{"formula": "BaPt2Sb2", "sg": "I4/mmm", "xc": "DFT-LDA", "energy of formation [eV per atom]": -0.68}